DFT results

Within rev-vdW-DF2//r2SCAN+rVV10, CoCp(CO)2 adsorbed on bare monoclinic ZrO2(-111) (coverage 0.75 per nm², intact) (remark: not checked against measurements) is found to have a binding energy to the surface (negative if bound) of -1.13 eV. Within r2SCAN+rVV10, the reaction Hf-O + NH3 → Hf-NH2 + H-O of one molecule with one Hf-O bond in non-crystalline HfSiO<sub>4</sub> (representative scissile bond of 2.16 Å, attacked Hf center 7-fold coordinated by O, departing O 3-fold by Hf, angled 90° and 147° from that bond) (remark: this method missed its lab check on reaction energies; a learned potential made the glass; other bonds change too; the search is unsure in glasses with a metal; the attacked bond doesn't fully break) is found to have a reaction Gibbs energy at 25 °C and 1 bar partial pressure of each gas of 1.09 eV, a reaction Gibbs energy at 400 °C and 1 bar partial pressure of each gas of 1.75 eV and a reaction Gibbs energy at 900 °C and 1 bar partial pressure of each gas of 2.59 eV. Within RPBE + harmonic transition-state theory on rescaled r2SCAN geometries and vibrations, F migration by the interstitial mechanism in Al in Fm-3m (under 1 bar each of HF and H2, as if the solution stayed dilute and no compound formed) (remark: not checked against measurements) is found to have a common logarithm of the permeability coefficient in atoms per metre per second at 100 °C of -0.4, a common logarithm of the permeability coefficient in atoms per metre per second at 400 °C of 7.9 and a common logarithm of the permeability coefficient in atoms per metre per second at 800 °C of 11.8. The reaction HfCp(OMe)3 → C8H13HfO3* + H* (by C-H scission; HfCp(OMe)3 = (cyclopentadienyl)trimethoxohafnium) at a full inhibitor layer of bis(dimethylamino)dimethylsilane (bound by SiMe2(NMe2)2 → SiC4H12N* + C2H6N*; 1.3 per nm²), less one molecule per cell, on clean (110) facet of W (cell footprint 1.48 nm², gas pressure set to 10 Pa) was studied in transition-state theory on r2SCAN+rVV10 (remark: not checked against measurements; with estimated vibrations), where its Arrhenius E<sub>a</sub> of the reaction from the adsorbed state at 250 °C equals 0.08 eV, its log10 of the prefactor of the reaction from the adsorbed state in s⁻¹ at 250 °C equals 13.1, its log10 of the rate constant from the adsorbed state in s⁻¹ at 250 °C equals 12.4, its log10(k_−1/s⁻¹) for the reverse step at 250 °C equals 2.7 and its base-10 logarithm of the reactive sticking coefficient, 250 °C equals 0.0. germanium-doped P6₃mc GaN with 1.39% substitution on the nitrogen sublattice (6.1×10²⁰ dopant atoms/cm³) (ordered array of charge-neutral dopants, undoped r2SCAN cell parameters, dopant point group 3m) was studied in DFT (r2SCAN) (remark: not checked against measurements), where its mean bond distance between the germanium atom and its first neighbours equals 2.251 Å, its smallest interatomic separation between Ge and its nearest neighbors (NN) equals 2.231 Å, its maximum nearest-neighbour distance of Ge equals 2.258 Å, its displacement Δr of Ge relative to the host lattice site equals 0.05 Å, its total moment μ<sub>tot</sub> per dopant equals 1 Bohr magnetons and its mean nearest-neighbour distance at the substitution site in the pristine host equals 1.948 Å. Ni segregated at the Σ5 (310)[001] symmetric tilt grain boundary in fcc Rh (A = 0.91 nm² per solute) was studied in RPBE (remark: only its sign in r2SCAN was checked against measurements), where its Rice-Wang ΔW<sub>sep</sub> per solute, most favorable free-surface site on either side of the fracture (< 0 embrittling) equals -0.17 eV. The reaction [C4H10O3P]* + Ru(tmm)(CO)3 → [C4H10O3P]Ru(tmm)(CO)2* + CO (Ru(tmm)(CO)3 = tricarbonyl(trimethylenemethane)ruthenium) at a full inhibitor layer of butylphosphonic acid (bound by BuPO3H2 + OH* → PC4H10O3* + H2O; 0.7 per nm²) on methylated amorphous SiO<sub>2</sub> with 2.8 Si-CH<sub>3</sub>/nm² and 1.4 OH/nm² (model of SiOCH) (cell footprint 1.45 nm², gas pressure set to 10 Pa) was studied in transition-state theory on ωB97M-V//r2SCAN+rVV10 (remark: not checked against measurements; an unconfirmed saddle; one patch of a glass that a learned potential made; the slab may have a lower form; with estimated vibrations), where its log10 of the rate constant from the adsorbed state in s⁻¹ at 250 °C equals -5.1. the (42-61) twin boundary in WC-type MoP was studied in DFT (r2SCAN) (remark: not checked against measurements), where its work of separation relative to the crystal's relaxed free surfaces equals 3.22 J/m² and its Griffith work of fracture of the perfect crystal on the boundary planes equals 5.04 J/m².